revPBE gives BaSrTi2O6 (P4mm) (remark: doubtful) a hole mass (harmonic mean over directions) of 1.181 m_e.
LAK predicts that Sn2ScTaO6 (Fm-3m) has a hole mass (harmonic mean over directions) of 0.453 m_e.
rev-vdW-DF2 gives Ba2ZrTiO6 (Amm2) (-3% biaxial strain in the (001) plane) a hole mass (harmonic mean over directions) of 1.429 m_e.
PBE gives Be3HgO4 (Amm2) a hole mass (harmonic mean over directions) of 1.080 m_e.
r2SCAN predicts that HfSiO4 (R-3m) (+0.75% biaxial strain in the (0001) plane) (remark: doubtful) has a hole mass (harmonic mean over directions) of 1.905 m_e.
PBE gives alpha-NaAlO2 (R-3m) (+2.4% biaxial strain in the (0001) plane, other dimensions held) (remark: doubtful) a hole mass (harmonic mean over directions) of 2.181 m_e.
LDA gives GaAl2P3 (P3m1) (-0.5% biaxial strain in the (11-20) plane) a hole mass (harmonic mean over directions) of 0.275 m_e.
PBEsol predicts that SnGeO4 (I4_1/a) (remark: doubtful) has a hole mass (harmonic mean over directions) of 6.787 m_e.